Simulation summary

Within rev-vdW-DF2, NiZnN2Cl2 in Amm2 (pressure: 6 GPa) is found to have a length of lattice vector a of 3.487 Å, a b of 3.185 Å, a c-axis length of 14.73 Å, a volumetric mass density of 4.525 g cm⁻³, a nearest-neighbor distance averaged over all atoms of 1.969 Å and a smallest first-neighbour distance of chlorine of 1.989 Å. Within DFT (PBE), Ti4Si3Ge in P2/m is found to have a length of lattice vector a of 4.362 Å, a b of 3.653 Å, a c-axis length of 7.591 Å, a volumetric mass density of 4.796 g cm⁻³, a nearest-neighbor distance averaged over all atoms of 2.620 Å and an angle between the a and c axes of the conventional cell of 94.42 degrees.